DFT results

- YPt2Si [P63/mmc]: rMS-RPBEl formation energy -1.10 eV per atom
- hexagonal AuGaSeTe [P-6m2]: rev-vdW-DF2 density of states within about 0.2 eV of the Fermi level 0.386 states/eV per atom
- triclinic BaSrH2Br4 [P1], P1 site ordering, fraction of unlike pairs = 67%: HSE06 formation energy -1.81 eV per atom
- rhombohedral Ru3Co2Ga5 [R-3m]: MACE-MPA-0 (machine-learned potential) volume 13.3 Å³ per atom
- tetragonal C2HgN2 [I-42d], shear strain of +3% between the [110] and [001] directions: HSE06+D3 mean distance to the nearest neighbour 1.332 Å, shortest distance from N to its first shell of neighbours 1.155 Å, longest distance from N to its first shell of neighbours 1.156 Å
- tetragonal GdPtSi [I41md]: PBEsol net magnetic moment 2.37 μB per atom
- monoclinic C3HClTe3 [P21/c], pressurized to 4 GPa: rVV10 calculated band gap 0.59 eV
- Li2ScAlO4 [R-3m]: SevenNet-l3i5 (machine-learned potential) volume 11.3 Å³ per atom
- rhombohedral HfTi2Cr2N5 [R3m], in the HfTi2Mo2N5 lattice: PBEsol net magnetic moment 0.45 μB per atom
- Pb4CdS2Se3 [R3m], at 4 GPa: r2SCAN volume 25.3 Å³ per atom
- CoPtNiSi3 [Pmm2], -0.5% biaxial strain in the (100) plane: TPSS density of states within about 0.2 eV of the Fermi level 0.544 states/eV per atom
- tetragonal IrNiP [P4/nmm]: r2SCAN lowest optical phonon at the zone centre (negative if imaginary) 41.29 cm⁻¹
- L12 Fe3Ga [Pm-3m], +1.5% uniaxial strain along [111], other dimensions held: LDA net magnetic moment 1.63 μB per atom
- tetragonal MnRh5Au2 [I4/mmm]: MACE-MPA-0 (machine-learned potential) (remark: not the ground state) lowest optical phonon at the zone centre (negative if imaginary) 76.33 cm⁻¹
- monoclinic Mg6Te5Se [C2/m], shear strain of +1.2% between the [001] and [010] directions: r2SCAN-L (remark: doubtful) mean electron effective mass 0.25 electron masses
- chalcopyrite CuGaS2: vdW-DF3-opt2 formation energy -0.67 eV per atom